Calculated properties

hexagonal ordered Hg0.5Cd0.5S (10-10) [#186], slab thickness = 7.2 Å / PBEsol / surface energy: 0.34 J/m²
β-Si3N4 [P63/m], (0001) surface, 7.3 Å film / PET-OMat-S (machine-learned potential) / surface energy: 2.72 J/m²; vs measured: Si3N4 (phase not stated): mean surface energy 1.8 J/m² (clean powder)
trigonal GaAl2P3 (11-20) [#156], slab thickness = 9.7 Å / revPBE (remark: doubtful: it includes the strain energy of another functional's geometry) / surface energy: 0.80 J/m²
MnP-type palladium monosilicide (010) [#62], slab thickness = 8.6 Å / PBEsol / surface energy: 1.62 J/m²